First-principles data

Task: estimate the r2SCAN+rVV10 result for the (150) surface of V2MoO8 (space group Cmm2).
Answer: ionization potential 8.73 eV

Q: What does DFT-r2SCAN give for the (0 1 0) surface of MgO$_4$Zn$_3$ (space group Pmn2$_1$, #31)?
A: The ionization potential is 6.16 eV.

Q: What does r2SCAN+U+rVV10 give for the (0 1 0) surface of CuO$_4$Re (space group Cmcm, #63)?
A: The ionization potential is 6.19 eV.

Q: What does DFT-r2SCAN give for the (1 -1 1) surface of Br$_4$Li$_2$Sr (space group P-1, #2)?
A: The ionization potential is 7.54 eV.

Q: What does r2SCAN+rVV10 give for the (001) surface of CsBaTaO4 (space group P4/nmm)?
A: The ionization potential is 3.34 eV.

Task: estimate the r2SCAN+D4 result for the (10-1) surface of Ge2P2Se6 (space group P21/c).
Answer: ionization potential 5.72 eV

Q: What does r2SCAN+U give for the (1 0 0) surface of Cr$_2$Ni$_8$O$_{11}$ (space group P-1, #2)?
A: The ionization potential is 4.54 eV.

Q: What does DFT-r2SCAN give for the (0 0 1) surface of B$_5$C$_2$N$_5$ (space group P2/c, #13)?
A: The ionization potential is 4.66 eV.

Task: estimate the r2SCAN+rVV10 result for the (1 0 0) surface of AuBa$_2$I$_3$ (space group P2$_1$/m, #11).
Answer: ionization potential 5.20 eV

Q: What does DFT-r2SCAN give for the (121) surface of LuRhO3 (space group Pnma)?
A: The ionization potential is 5.20 eV.

Q: What does DFT-r2SCAN give for the (0 1 0) surface of Cu$_3$O$_6$TaZn$_2$ (space group C2/m, #12)?
A: The ionization potential is 4.45 eV.

Q: What does DFT-r2SCAN give for the (1 1 0) surface of Cu$_3$S$_2$Se$_2$Ta (space group Cmm2, #35)?
A: The ionization potential is 4.73 eV.